NiNaCsF6 (F-43m, #216) by GGA-PBEsol (remark: doubtful) → reciprocal of the direction-averaged inverse hole effective mass 3.863 m₀
ZnSiN2 (R3m, #160) by PBE+D4 → reciprocal of the direction-averaged inverse hole effective mass 0.648 m₀, Hill-averaged shear modulus GH 91.28 GPa, Young's modulus (Voigt–Reuss–Hill average) 234.0 GPa, stiffness matrix element C11 322.8 GPa, stiffness matrix element C12 114.8 GPa
MnMgSe2 (P-4m2, #115) by TPSS (remark: doubtful) → reciprocal of the direction-averaged inverse hole effective mass 1.358 m₀
Zn3Se2Te (P63mc) by r²SCAN → reciprocal of the direction-averaged inverse hole effective mass 0.295 m₀
SiO2 (P6222, #180) by SCAN (remark: doubtful) → reciprocal of the direction-averaged inverse hole effective mass 2.735 m₀
Mg3Cd2O5 (I-4m2, #119) by GGA-PBEsol (remark: doubtful) → reciprocal of the direction-averaged inverse hole effective mass 0.849 m₀
Na2BiPO6 (R-3) by GGA-PBEsol (remark: doubtful) → reciprocal of the direction-averaged inverse hole effective mass 4.326 m₀
zinc-blende InP (F-43m, #216), [111] axis strained uniaxially by +2% by WC → reciprocal of the direction-averaged inverse hole effective mass 0.093 m₀ [measured: unstrained InP (zincblende, F-43m): hole mass = 0.6 m_e]
SiC (P-6m2, #187) by GGA-PBEsol (remark: doubtful) → reciprocal of the direction-averaged inverse hole effective mass 0.719 m₀ [measured: SiC (6H, P63mc): hole mass = 1 m_e (p-type, Hall measurements)]
InAl2P2As (P3m1) by optB88-vdW → reciprocal of the direction-averaged inverse hole effective mass 0.246 m₀
HfTiPb2O6 (P4/mmm, #123) by GGA-PBEsol → reciprocal of the direction-averaged inverse hole effective mass 0.431 m₀
TaBiBa2O6 (R-3, #148) by GGA-PBE (remark: doubtful) → reciprocal of the direction-averaged inverse hole effective mass 0.420 m₀
Ga4SeS3, free-standing 2D crystal, uniaxial strain of -0.8% in the sheet plane, transverse to the shortest primitive vector by r²SCAN (remark: doubtful) → reciprocal of the direction-averaged inverse hole effective mass 3.896 m₀
CaC2-type BaO2, [100] axis strained uniaxially by -1% by optB88-vdW → reciprocal of the direction-averaged inverse hole effective mass 3.071 m₀, E_strain 0.563 meV atom⁻¹, uniaxial stress (tension positive) -1.028 GPa
Cs2HfS3 (P21/m) by GLLB-SC (remark: doubtful) → reciprocal of the direction-averaged inverse hole effective mass 1.008 m₀
CdSrS2O8 (Amm2, #38) by GGA-PBEsol (remark: doubtful) → reciprocal of the direction-averaged inverse hole effective mass 3.784 m₀
GeCSi2O8 (P3, #143), pressurized to 15 GPa by GGA-PBE → reciprocal of the direction-averaged inverse hole effective mass 1.732 m₀
GaInO3 (Cm, #8), [001] axis strained uniaxially by +0.8% by r²SCAN → reciprocal of the direction-averaged inverse hole effective mass 1.897 m₀, E_strain 0.363 meV atom⁻¹, uniaxial stress (tension positive) 1.236 GPa
PbGeO2 (P4/nmm, #129) by GGA-PBE (remark: doubtful) → reciprocal of the direction-averaged inverse hole effective mass 1.084 m₀
GeSiO4 (Cmmm, #65) by GGA-PBEsol → reciprocal of the direction-averaged inverse hole effective mass 1.293 m₀
VCdO3 (Cmcm, #63) by vdW-DF (remark: doubtful: the gap is so narrow that the bands may be inverted) → reciprocal of the direction-averaged inverse hole effective mass 7.779 m₀
InGaAlP3 (P3m1) by revTPSS → reciprocal of the direction-averaged inverse hole effective mass 0.251 m₀
Zn7HgTe8 (Pm, #6), (010) biaxial strain, ε = -1.5% by GGA-PBEsol → reciprocal of the direction-averaged inverse hole effective mass 0.184 m₀, E_strain 3.913 meV atom⁻¹, direction-averaged in-plane stress σip (positive for tension) -1.396 GPa
GaAl3P3As (Cm), +2% biaxial strain in the (001) plane by GGA-PBE → reciprocal of the direction-averaged inverse hole effective mass 0.264 m₀